First-principles data

When BCl<sub>3</sub> adsorbed on bare TiSi<sub>2</sub>(001), Strukturbericht type C54 (molecular adsorbate, areal density 0.64 nm⁻²) is calculated with r²SCAN+rVV10 (remark: the thin slab distorts; the surface is metastable, as it has a lower form), the surface distortion energy is 0.28 eV, the distortion energy of the adsorbate, E<sub>dist</sub>,ads is 1.86 eV, the ΔE<sub>int</sub> of the deformed adsorbate and slab is -4.61 eV, the change in nonlocal dispersion energy on adsorption is -0.41 eV, the change in zero-point vibrational energy on adsorption is 0.00 eV and the top harmonic vibrational wavenumber of the adsorbate is 744 cm-1.
We ran r²SCAN+rVV10 on BuNH2 adsorbed on Si(100)-(2×1), with one Cl on each dimer atom (molecular adsorbate, areal density 0.85 nm⁻²) and found that its surface distortion energy is 1.61 eV, its distortion energy of the adsorbate, E<sub>dist</sub>,ads is 0.09 eV, its ΔE<sub>int</sub> of the deformed adsorbate and slab is -2.25 eV and its change in nonlocal dispersion energy on adsorption is -0.41 eV.
When PhSH adsorbed on bare β-Mo2N(001) (molecular adsorbate, areal density 0.69 nm⁻²) is calculated with r²SCAN+rVV10 (remark: the surface is metastable, as it has a lower form; at best metastable, as a reacted form is lower in r2SCAN+rVV10), the surface distortion energy is 0.91 eV, the distortion energy of the adsorbate, E<sub>dist</sub>,ads is 1.92 eV, the ΔE<sub>int</sub> of the deformed adsorbate and slab is -6.02 eV and the change in nonlocal dispersion energy on adsorption is -0.84 eV.
We ran r²SCAN+rVV10 on GaMe3 adsorbed on fluorinated bixbyite Y2O3(111), with 3.1 bridging F per nm² (molecular adsorbate, areal density 0.52 nm⁻²) and found that its surface distortion energy is 0.21 eV, its distortion energy of the adsorbate, E<sub>dist</sub>,ads is 0.47 eV, its ΔE<sub>int</sub> of the deformed adsorbate and slab is -2.55 eV and its change in nonlocal dispersion energy on adsorption is -0.42 eV.
We ran r²SCAN+rVV10 on trifluoroacetylacetone (enol) adsorbed on α-quartz SiO2(0001) with 9.7 geminal silanols per nm² (molecular adsorbate, areal density 0.70 nm⁻²) and found that its surface distortion energy is 0.24 eV, its distortion energy of the adsorbate, E<sub>dist</sub>,ads is 0.02 eV, its ΔE<sub>int</sub> of the deformed adsorbate and slab is -0.93 eV and its change in nonlocal dispersion energy on adsorption is -0.34 eV.
When TiF<sub>4</sub> on unpassivated, bare Ir(111) (molecular adsorbate, areal density 0.98 nm⁻²) is calculated with r²SCAN+rVV10, the surface distortion energy is 0.11 eV, the distortion energy of the adsorbate, E<sub>dist</sub>,ads is 3.26 eV, the ΔE<sub>int</sub> of the deformed adsorbate and slab is -3.96 eV, the change in nonlocal dispersion energy on adsorption is -0.45 eV, the change in zero-point vibrational energy on adsorption is 0.01 eV and the top harmonic vibrational wavenumber of the adsorbate is 712 cm-1.
We ran r²SCAN+rVV10 on atomic O adsorbed on GaN(0001), with three Cl for every four top Ga atoms (coverage of 0.95 nm⁻²) (remark: the slab has an unscreened polarization field; a bond of the surface opens) and found that its surface distortion energy is 0.70 eV, its ΔE<sub>int</sub> of the deformed adsorbate and slab is -3.21 eV, its change in nonlocal dispersion energy on adsorption is -0.09 eV, its change in zero-point vibrational energy on adsorption is 0.08 eV and its top harmonic vibrational wavenumber of the adsorbate is 726 cm-1.
When W(NtBu)2(NMe2)2 adsorbed on hydroxylated α-Al2O3(0001), with 15.3 bridging OH per nm² (molecular adsorbate, areal density 0.73 nm⁻²) is calculated with r²SCAN+rVV10, the surface distortion energy is 0.01 eV, the distortion energy of the adsorbate, E<sub>dist</sub>,ads is 0.06 eV, the ΔE<sub>int</sub> of the deformed adsorbate and slab is -1.12 eV and the change in nonlocal dispersion energy on adsorption is -0.76 eV.